{"formula": "tetragonal HfZrPb2O6", "sg": "P4mm", "case": "constrained to the Pb2ZrTiO6 lattice", "xc": "PBE", "mean electron effective mass [electron masses]": 0.34}
{"formula": "orthorhombic VNb2Ti3N6", "sg": "Amm2", "case": "+1.5% isotropic strain within the (001) plane", "xc": "r²SCAN", "longest distance from V to its first shell of neighbours [Å]": 2.132, "strain normal to the (001) plane [%]": -0.830}
{"formula": "monoclinic Cu3AgPt", "sg": "Cm", "xc": "PET-OMat-S (machine-learned potential)", "formation energy [eV per atom]": 0.0}
{"formula": "monoclinic Zr2Hf4CN5", "sg": "Cm", "xc": "MACE-MPA-0 (machine-learned potential)", "volume [Å³ per atom]": 12}
{"formula": "Ge2SiN4", "sg": "R3m", "xc": "PBE", "volume [Å³ per atom]": 10}
{"formula": "tetragonal AlCu", "sg": "P4/mmm", "xc": "PBEsol", "theoretical band gap [eV]": 0.0, "lab value": "AlCu (body-centered orthorhombic): band gap = 0 eV (metallic, no gap)"}
{"formula": "cubic Ta2LiCsO6", "sg": "Fm-3m", "xc": "LDA", "mean electron effective mass [electron masses]": 0.39}
{"formula": "tetragonal Al2PAs", "sg": "P-4m2", "case": "-2.4% isotropic strain within the (001) plane", "xc": "optB86b-vdW", "volume [Å³ per atom]": 21}
{"formula": "SnZrSe4", "case": "ultrathin sheet, +3% equibiaxial in-plane strain", "xc": "HSE06", "electron affinity [eV]": 6.3}
{"formula": "PbSe", "case": "sheet, +1.2% biaxial strain in its plane", "xc": "GFN1-xTB (tight binding)", "lowest optical phonon at the zone centre (negative if imaginary) [cm⁻¹]": 20.63}
{"formula": "cubic Pt6MgBaO8", "sg": "Pm-3", "xc": "MACE-MPA-0 (machine-learned potential)", "shear modulus (Hill average) [GPa]": 62.01, "Young's modulus (Hill average) [GPa]": 166.8, "elastic constant C11 [GPa]": 263.6, "elastic constant C12 [GPa]": 137.1, "elastic constant C44 [GPa]": 61.19}
{"formula": "Ti2CN", "sg": "R-3m", "case": "at 10 GPa", "xc": "r2SCAN+rVV10", "volume [Å³ per atom]": 9}
{"formula": "tetragonal SiZrCN", "sg": "P4/mmm", "xc": "PBEsol", "remark": "without LO-TO splitting", "highest zone-center phonon frequency [cm⁻¹]": 608}
{"formula": "monoclinic GeSi2N4", "sg": "P21/m", "case": "-3.6% isotropic strain within the (001) plane", "xc": "PBEsol", "mean in-plane stress, positive in tension [GPa]": -16.23}
{"formula": "trigonal GaAl2In3Cu6O12", "sg": "P-31m", "case": "-1% isotropic strain within the (0001) plane", "xc": "PET-OMat-S (machine-learned potential)", "volume [Å³ per atom]": 12}
{"formula": "hexagonal VSSe", "sg": "P-6m2", "case": "spin polarization neglected", "xc": "PBE+D3(BJ)", "lattice constant a [Å]": 3.203, "lattice constant c [Å]": 11.88, "density [g/cm³]": 5.096, "mean distance to the nearest neighbour [Å]": 2.406}
{"formula": "CdI2-type SnSe2", "case": "-2% isotropic strain within the (0001) plane", "xc": "PBE+D3(BJ)", "remark": "without LO-TO splitting", "highest zone-center phonon frequency [cm⁻¹]": 252}
{"formula": "K3OCl", "sg": "Pm-3m", "xc": "PBEsol+D3(BJ)", "theoretical smallest direct gap [eV]": 1.065}
{"formula": "monoclinic SnGe2Se3", "sg": "Cm", "xc": "LDA", "formation energy [eV per atom]": -0.3}
{"formula": "monoclinic TiHfO4", "sg": "Pc", "case": "-0.75% [001] uniaxial strain", "xc": "PET-OMat-S (machine-learned potential)", "volume [Å³ per atom]": 11}
{"formula": "tetragonal Pb4SeS3", "sg": "P4/mmm", "xc": "rev-vdW-DF2", "volume [Å³ per atom]": 27}
{"formula": "cubic LiF", "sg": "F-43m", "xc": "PBE", "formation energy [eV per atom]": -3.0, "lab value": "LiF (Fm-3m): formation enthalpy = -616 kJ/mol, or -3.192 eV/atom (298 K)"}
{"formula": "hexagonal ZrN", "sg": "P63/mmc", "case": "-3% [1-100] uniaxial strain", "xc": "PW91", "density of states within about 0.2 eV of the Fermi level [states/eV per atom]": 0.288, "energy relative to the unstrained cell [meV/atom]": 14.89, "uniaxial stress, positive in tension [GPa]": -12.93}
{"formula": "rhombohedral BiCuS2", "sg": "R3m", "xc": "PET-OMat-S (machine-learned potential)", "formation energy [eV per atom]": -0.1, "lab value": "BiCuS2 (Pnma): formation enthalpy = -138.2 kJ/mol (298 K, EMF)"}